1. the reaction SiH3N(C(CH3)(NCH3))(CH3)* → Me-amd* + SiH3* on Cu(111), Me-amd: N,N'-dimethylacetamidinate: harmonic transition-state theory on optB88-vdW//rev-vdW-DF2 (remark: the same calculation in rev-vdW-DF2 missed its lab check on barriers; it probably has a faster way to split) base-10 logarithm of the forward reaction rate constant in s⁻¹ at 200 °C 7.9, base-10 logarithm of the forward reaction rate constant in s⁻¹ at 300 °C 8.7, base-10 logarithm of the forward reaction rate constant in s⁻¹ at 400 °C 9.3, lg(k_rev/s⁻¹) at 300 °C, site-normalised, unit coverages 5.4, log₁₀ of the surface reaction probability per collision from the gas phase at 300 °C -3.4
2. bond-breaking step that turns adsorbed IrHF5 into adsorbed IrF5 plus hydrogen adatom on Al/Ir-terminated IrAl(110): harmonic transition-state theory on optB88-vdW//rev-vdW-DF2 (remark: the same calculation in rev-vdW-DF2 missed its lab check on barriers) base-10 logarithm of the forward reaction rate constant in s⁻¹ at 200 °C 12.9, base-10 logarithm of the forward reaction rate constant in s⁻¹ at 300 °C 12.9, base-10 logarithm of the forward reaction rate constant in s⁻¹ at 400 °C 12.9, lg(k_rev/s⁻¹) at 300 °C, site-normalised, unit coverages 3.3
3. surface reaction SiCl(ads) + H(ads) → HCl(ads) + Si(ads) on Ni-terminated δ-Ni2Si(100) (lattice parameters b < a < c): harmonic transition-state theory on optB88-vdW//rev-vdW-DF2 (remark: the same calculation in rev-vdW-DF2 missed its lab check on barriers) log10 of the forward rate constant in s⁻¹ at 200 °C, per site at unit coverages -0.2, log10 of the forward rate constant in s⁻¹ at 300 °C, per site at unit coverages 2.1, log10 of the forward rate constant in s⁻¹ at 400 °C, per site at unit coverages 3.7
4. MoO2I2* → MoO2I* + I* on Mo(110) precovered with 23.2 B/nm², 1.12 nm² of surface per periodic cell: harmonic transition-state theory on r2SCAN+rVV10//rev-vdW-DF2 (remark: the same calculation in rev-vdW-DF2 missed its lab check on clean surfaces' barriers; the path may rise further; only an estimate, as no saddle converged; may be too fast, as any rise to the separated fragments isn't counted) base-10 logarithm of the forward reaction rate constant in s⁻¹ at 200 °C 9.9, base-10 logarithm of the forward reaction rate constant in s⁻¹ at 300 °C 10.3, base-10 logarithm of the forward reaction rate constant in s⁻¹ at 400 °C 10.6, log₁₀ of the surface reaction probability per collision from the gas phase at 300 °C 0.0
5. elementary step acac* → CH3C(O)CHC(CH2)O* + H* on the (211) surface of rhodium, acac: acetylacetonate: harmonic transition-state theory on r2SCAN+rVV10//rev-vdW-DF2 (remark: the same calculation in rev-vdW-DF2 missed its lab check on barriers; the slab's lower magnetic state isn't used) base-10 logarithm of the forward reaction rate constant in s⁻¹ at 200 °C 8.1, base-10 logarithm of the forward reaction rate constant in s⁻¹ at 300 °C 8.8, base-10 logarithm of the forward reaction rate constant in s⁻¹ at 400 °C 9.3, lg(k_rev/s⁻¹) at 300 °C, site-normalised, unit coverages 5.9
6. reaction HMe-amd* → Me-amd* + H* on Si-terminated NiSi2(111), HMe-amd: N,N'-dimethylacetamidine, Me-amd: N,N'-dimethylacetamidinate: harmonic transition-state theory on r2SCAN+rVV10//rev-vdW-DF2 (remark: the same calculation in rev-vdW-DF2 missed its lab check on barriers) base-10 logarithm of the forward reaction rate constant in s⁻¹ at 200 °C 6.2, base-10 logarithm of the forward reaction rate constant in s⁻¹ at 300 °C 7.3, base-10 logarithm of the forward reaction rate constant in s⁻¹ at 400 °C 8.2, lg(k_rev/s⁻¹) at 300 °C, site-normalised, unit coverages 3.4, log₁₀ of the surface reaction probability per collision from the gas phase at 300 °C 0.0
7. bond-breaking step that turns adsorbed CH2N into adsorbed CH2 plus nitrogen adatom on Al/Ni-terminated NiAl(110): harmonic transition-state theory on optB88-vdW//rev-vdW-DF2 (remark: the same calculation in rev-vdW-DF2 missed its lab check on barriers) base-10 logarithm of the forward reaction rate constant in s⁻¹ at 200 °C -5.5, base-10 logarithm of the forward reaction rate constant in s⁻¹ at 300 °C -2.2, base-10 logarithm of the forward reaction rate constant in s⁻¹ at 400 °C 0.1, lg(k_rev/s⁻¹) at 300 °C, site-normalised, unit coverages 2.4
8. the reaction CH3NCH2* → CH3NCH* + H* on Si/Ti-terminated Ti5Si3(0001): harmonic transition-state theory on RPBE//rev-vdW-DF2 (remark: its magnetic state may differ from rev-vdW-DF2's; the program warned about an electronic state) base-10 logarithm of the forward reaction rate constant in s⁻¹ at 200 °C 9.1, base-10 logarithm of the forward reaction rate constant in s⁻¹ at 300 °C 9.8, base-10 logarithm of the forward reaction rate constant in s⁻¹ at 400 °C 10.3, lg(k_rev/s⁻¹) at 300 °C, site-normalised, unit coverages -3.3, log₁₀ of the surface reaction probability per collision from the gas phase at 300 °C 0.0